CdO6STi (No. 149); evGW0@PBEsol; calculated band gap: 4.07 eV